DFT results

Q: What does GAM give for TiVMo2O6 (R3) ((0001) biaxial strain, ε_∥ = +3.6%, ε_⊥ = 0)?
A: The net spin moment is 0.5 μB/atom.

Q: What does r²SCAN give for Co5AlIn2 (I4/mmm)?
A: The net spin moment is 0.8 μB/atom.

Task: estimate the HSE result for Ba2SmZrO6 (C2/m).
Answer: net spin moment 0.4 μB/atom

Task: estimate the MS-PBEl result for MnFe5 (P2/m).
Answer: net spin moment 1.9 μB/atom

Task: estimate the GGA-PBEsol result for Au2AgCoIn2 (P-4m2) (remark: not the ground state).
Answer: net spin moment 0.3 μB/atom

Q: What does HISS give for Na2MnSnCl6 (R3)?
A: The net spin moment is 0.5 μB/atom.

Task: estimate the TM result for VAu (P4/nmm).
Answer: net spin moment 0.4 μB/atom

Task: estimate the GGA-PBEsol result for ordered CoAl0.75Ga0.25Ge (I4mm).
Answer: net spin moment 0.1 μB/atom